According to PET-MAD-S 1.6 (machine-learned potential), LaScGa2 in P4/mmm, #123 (-1% uniaxial strain along [001]) (remark: without LO-TO splitting) has a highest-frequency Γ mode without LO–TO splitting of 187 cm-1.
According to rVV10, ZrHfS3Te in P3m1 (+0.5% biaxial strain in the (0001) plane) (remark: without LO-TO splitting) has a highest-frequency Γ mode without LO–TO splitting of 307 cm-1.
According to MACE-MPA-0 (machine-learned potential), ErGeS in P4/nmm (remark: without LO-TO splitting) has a highest-frequency Γ mode without LO–TO splitting of 245 cm-1.
According to PBEsol, Ni3C in R-3c (remark: without LO-TO splitting) has a highest-frequency Γ mode without LO–TO splitting of 705 cm-1.